Calculated properties

Task: estimate the r2SCAN+rVV10 result for an O atom (in C10H14IrO4; bonded to C and Ir; one of 4 alike) of the adsorbed product of the step N-H* + Ir(acac)3 → N-Ir(acac)2* + Hacac on NH2- and NH-covered beta-phase Si3N4(0001) (6.0 and 6.0 per nm², respectively) (θ = 0.67 nm⁻²) (remark: the product may have lower forms).
Answer: bonded O–C distance 1.27 Å, bonded O–Ir distance 2.02 Å and Δz above the uppermost heavy atom of the adsorbate-free surface 1.5 Å

Task: estimate the r2SCAN+rVV10 result for an O atom (in C2H5O2; bonded to C, and to Si of the surface) of reacted acetic acid (turned into C2H5O2 (with H from the slab, on Si)) on Si0.5Ge0.5(100)-(2×1), with one H on each dimer atom (coverage 0.82 per nm²) (remark: one random arrangement of the alloy; other products may be lower).
Answer: bonded O–C distance 1.42 Å, r(O_ads–Si_surf) 1.66 Å and Δz above the uppermost heavy atom of the adsorbate-free surface 1.5 Å

Task: estimate the r2SCAN+rVV10 result for an O atom (in C8H11O2Si; bonded to C and Si; accepting an H bond from O) of the adsorbed product of the step O-H* + SiPh(OMe)3 → O-SiPh(OMe)2* + MeOH on amorphous SiO2 with 4.1 OH groups/nm² (θ = 0.69 nm⁻²) (remark: one small patch, and a learned potential made the glass; the surface is metastable, as it has a lower form; the product may have lower forms).
Answer: bonded O–C distance 1.44 Å, bonded O–Si distance 1.65 Å, d(H···A) of the H-bond accepted from O 1.80 Å and Δz above the uppermost heavy atom of the adsorbate-free surface 1.0 Å

Q: What does r2SCAN+rVV10 give for an O atom (in C8H8O2Ru; bonded to C, and to W of the surface; one of 2 alike) of reacted tricarbonyl(1,3-cyclohexadiene)ruthenium (split into C8H8O2Ru (on W) and CO (on W)) on pristine W(110) (θ = 0.88 nm⁻²) (remark: other products may be lower)?
A: The bonded O–C distance is 1.33 Å, the r(O_ads–W_surf) is 2.04 Å and the Δz above the uppermost heavy atom of the adsorbate-free surface is 2.1 Å.

Q: What does r2SCAN+rVV10 give for an O atom (bonded to C, and to Mo of the surface) of intact adsorbed RuCpEt(CO)2 on Mo(110)-(2×1) with 0.5 ML of O in threefold hollow sites (θ = 0.89 nm⁻²)?
A: The bonded O–C distance is 1.24 Å, the r(O_ads–Mo_surf) is 2.20 Å and the Δz above the uppermost heavy atom of the adsorbate-free surface is 1.1 Å.

Task: estimate the r2SCAN+rVV10 result for an O atom (bonded to C and Hf, and to Cu of the surface; one of 2 alike) of intact adsorbed Hf(OMe)4 on pristine Cu(111) (θ = 1.14 nm⁻²).
Answer: bonded O–C distance 1.42 Å, bonded O–Hf distance 2.06 Å, r(O_ads–Cu_surf) 2.02 Å and Δz above the uppermost heavy atom of the adsorbate-free surface 2.1 Å

Q: What does r2SCAN+rVV10 give for an O atom (in C13H17HfO; bonded to C and Hf; accepting an H bond from O) of the adsorbed product of the step O-H* + Hf(MeCp)2Me(OMe) → O-Hf(MeCp)2(OMe)* + CH4 on hydroxylated α-Al2O3(0001), with 15.3 bridging OH per nm² (coverage 0.73 per nm²) (remark: the product may have lower forms)?
A: The bonded O–C distance is 1.39 Å, the bonded O–Hf distance is 2.00 Å, the d(H···A) of the H-bond accepted from O is 1.71 Å and the Δz above the uppermost heavy atom of the adsorbate-free surface is 2.2 Å.

Q: What does r2SCAN+rVV10 give for an O atom (bonded to C, and to Hf of the surface; accepting an H bond from O) of intact adsorbed acetylacetone (enol) on clean m-HfO2(-111) (θ = 0.76 nm⁻²) (remark: at best metastable, as a reacted form is lower)?
A: The bonded O–C distance is 1.31 Å, the r(O_ads–Hf_surf) is 2.23 Å, the d(H···A) of the H-bond accepted from O is 1.61 Å and the Δz above the uppermost heavy atom of the adsorbate-free surface is 1.0 Å.

Task: estimate the r2SCAN+rVV10 result for an O atom (in CHOS; bonded to C) of reacted COS (turned into CHOS (with H from the slab, on Ru)) on Ru(0001), with a full layer of H in fcc hollows (coverage 0.99 per nm²) (remark: other products may be lower).
Answer: bonded O–C distance 1.18 Å and Δz above the uppermost heavy atom of the adsorbate-free surface 4.1 Å

Task: estimate the r2SCAN+rVV10 result for an O atom (bonded to C, and to Ti of the surface) of intact adsorbed acetic acid on clean TiN(100) surface (θ = 0.86 nm⁻²).
Answer: bonded O–C distance 1.24 Å, r(O_ads–Ti_surf) 2.18 Å and Δz above the uppermost heavy atom of the adsorbate-free surface 2.1 Å

Task: estimate the r2SCAN+rVV10 result for an O atom (bonded to C and Ni; one of 2 alike) of gaseous bis(1-dimethylamino-2-propoxo)nickel (Ni(dmap)2) (isolated molecule).
Answer: bonded O–C distance 1.39 Å and bonded O–Ni distance 1.83 Å

Q: What does HSE06 at r2SCAN's lattice give for the point defect O(i) in 4H-silicon carbide in #186 (4H, q = 0, Cs symmetry)?
A: The oxygen–carbon bond distance in the defect center is 1.401 Å.

Q: What does r2SCAN+rVV10 give for an O atom (bonded to C, and to Si of the surface) of intact adsorbed COS on clean NiSi(010) slab (Miller indices referred to the Pnma cell with b shortest) (θ = 0.89 nm⁻²) (remark: the thin slab distorts; the surface is metastable, as it has a lower form)?
A: The bonded O–C distance is 1.31 Å, the r(O_ads–Si_surf) is 1.79 Å and the Δz above the uppermost heavy atom of the adsorbate-free surface is 1.5 Å.

Q: What does r2SCAN+rVV10 give for an O atom (in CO2; bonded to C) of reacted CO2 (inserted into a surface Si-Si bond) on Si(100)(2×1) with 0.5 ML OH and 0.5 ML H paired on each dimer, with OH confined to one side of the row (θ = 0.85 nm⁻²) (remark: other products may be lower)?
A: The bonded O–C distance is 1.21 Å and the Δz above the uppermost heavy atom of the adsorbate-free surface is 0.4 Å.

Task: estimate the r2SCAN+rVV10 result for an O atom (in C5H7O2; bonded to C, and to Zr of the surface) of reacted acetylacetone (enol) (split into C5H7O2 (on Zr) and H (on O)) on hydroxylated m-ZrO2(-111) slab with 4.5 bridge-bonded OH per nm² of surface (θ = 0.75 nm⁻²) (remark: other products may be lower).
Answer: bonded O–C distance 1.27 Å, r(O_ads–Zr_surf) 2.20 Å and Δz above the uppermost heavy atom of the adsorbate-free surface 1.0 Å

Task: estimate the r2SCAN+rVV10 result for an O atom (bonded to C and Si; one of 3 alike) of gaseous trimethoxy(propyl)silane (Si(nPr)(OMe)3) (isolated molecular species).
Answer: bonded O–C distance 1.42 Å and bonded O–Si distance 1.63 Å

Task: estimate the r2SCAN+rVV10 result for an O atom (in C4H10AlO; bonded to C and Al, and to Al of the surface) of reacted AlMe2(OiPr) (split into C4H10AlO (on Al and Ru) and CH3 (on Ru)) on clean RuAl(110) surface (θ = 1.00 nm⁻²) (remark: other products may be lower).
Answer: bonded O–C distance 1.43 Å, bonded O–Al distance 1.84 Å, r(O_ads–Al_surf) 1.94 Å and Δz above the uppermost heavy atom of the adsorbate-free surface 2.1 Å

Task: estimate the r2SCAN+rVV10 result for an O atom (in C5H7O2; bonded to C, and to In of the surface; one of 2 alike) of reacted acetylacetone (enol) (split into C5H7O2 (on In) and H (on O)) on bixbyite In2O3 exposing an adsorbate-free (111) plane (θ = 0.56 nm⁻²) (remark: other products may be lower).
Answer: bonded O–C distance 1.27 Å, r(O_ads–In_surf) 2.20 Å and Δz above the uppermost heavy atom of the adsorbate-free surface 0.9 Å

Task: estimate the r2SCAN+rVV10 result for an O atom (bonded to C and Zn; one of 4 alike) of gaseous bis(acetylacetonato)zinc (Zn(acac)2) (isolated molecule).
Answer: bonded O–C distance 1.27 Å and bonded O–Zn distance 1.93 Å

Task: estimate the r2SCAN+rVV10 result for an O atom (in C2F3O2; bonded to C, and to Zn of the surface; one of 2 alike) of the adsorbed product of the step OH* + CF3COOH → O2CCF3* + H2O on hydroxylated wurtzite ZnO(0001), with 5.6 bridging OH per nm² (coverage 0.92 per nm²) (remark: the slab has an unscreened polarization field; the product may have lower forms).
Answer: bonded O–C distance 1.24 Å, r(O_ads–Zn_surf) 2.14 Å and Δz above the uppermost heavy atom of the adsorbate-free surface 0.7 Å

Q: What does r2SCAN+rVV10 give for an O atom (bonded to C, and to Al of the surface) of intact adsorbed acetic acid on pristine Al(111) (θ = 0.91 nm⁻²)?
A: The bonded O–C distance is 1.36 Å, the r(O_ads–Al_surf) is 1.80 Å and the Δz above the uppermost heavy atom of the adsorbate-free surface is 1.9 Å.